Calculated properties

[ωB97X-D3(BJ)] gaseous YCl3(NHMe2)⁺, doublet, in loosely held pieces, cation of: trichloro(dimethylamine)yttrium: shortest Y-Cl distance = 2.391 Å, Y-N distance = 4.003 Å
[ωB97X-D3(BJ)] gaseous YCl3(C2H4)⁺, doublet, in loosely held pieces, cation of: trichloro(ethylene)yttrium (remark: DFT may falsely share the charge between the ion's pieces): shortest Y-Cl distance = 2.386 Å, shortest Y-C distance = 3.779 Å
[ωB97X-D3(BJ)] gaseous YCl3(SMe2)⁺, doublet, cation of: trichloro(dimethyl sulfide)yttrium: shortest Y-Cl distance (center to ligand) = 2.407 Å, longest Y-Cl distance (center to ligand) = 2.508 Å, Y-S distance = 2.967 Å, smallest Cl-Y-Cl angle = 108 degrees, largest Cl-Y-Cl angle = 119 degrees, smallest Cl-Y-S angle = 60 degrees
[ωB97X-D3(BJ)] gaseous YCl3(NCMe)⁺, doublet, cation of: (acetonitrile)trichloroyttrium: shortest Y-Cl distance (center to ligand) = 2.382 Å, longest Y-Cl distance (center to ligand) = 2.534 Å, Y-N distance = 2.362 Å, smallest Cl-Y-Cl angle = 62 degrees, largest Cl-Y-Cl angle = 122 degrees, smallest Cl-Y-N angle = 112 degrees